GeSi3 [P-6m2]; SOGGA11-X; computed direct band gap: 3.100 eV
HfSn2S6 [P-3m1]; rev-vdW-DF2; computed direct band gap: 1.543 eV
Ba2KPO [P4/mmm]; PBEsol0; computed direct band gap: 1.744 eV
ordered HgGeP1.5Sb0.5 [C2], on the lattice of Cd2Ge2P3Sb; HSE06 hybrid DFT; computed direct band gap: 0.259 eV